Simulation summary

At the r2SCAN level, Al4 Ga2 Sr3 [P-6m2, no. 187] shows a Sr-4d N(E_F) per eV per Sr atom of 0.35, a Ga-4s N(E_F) per eV per Ga atom of 0.003, a Ga-4p N(E_F) per eV per Ga atom of 0.34 and an Al-3p N(E_F) per eV per Al atom of 0.32.
According to r2SCAN, Hf1 Mg14 Zn1 [P-6m2, no. 187] has a Hf-5d N(E_F) per eV per Hf atom of 1.96 and a Zn-3d N(E_F) per eV per Zn atom of 0.003.
According to r2SCAN, Pd4 W1 [R-3m, no. 166] has a W-5d N(E_F) per eV per W atom of 1.23 and a Pd-4d N(E_F) per eV per Pd atom of 0.93.
At the r2SCAN level, Cd1 In1 La2 [Fm-3m, no. 225] shows a La-5d N(E_F) per eV per La atom of 0.82, a La-4f N(E_F) per eV per La atom of 0.070, a Cd-4d N(E_F) per eV per Cd atom of 0.007, an In-5s N(E_F) per eV per In atom of 0.034 and an In-5p N(E_F) per eV per In atom of 0.14.